Computed values

According to r²SCAN, CuCsO [#141] has a bulk modulus K of 26 GPa.

At the GGA-PBEsol level, RbSrAsO3 [P213] shows a bulk modulus K of 32 GPa.

According to GGA-PBEsol, AlSc4B4N3 [#166] has a bulk modulus K of 195 GPa.

According to r2SCAN+U, Bi3Ni2MnO15P3 [#2] has a bulk modulus K of 81 GPa.

At the r2SCAN+U level, V3ZnMgPb2KO12 [#88] shows a bulk modulus K of 101 GPa.

According to r2SCAN+rVV10, ordered Mg0.75Hg0.25Te [#215] has a bulk modulus K of 40 GPa.

At the r²SCAN level, Al15La16SbO48 [#146] shows a bulk modulus K of 189 GPa.

At the GGA-PBEsol level, Y3NS [#12] shows a bulk modulus K of 89 GPa.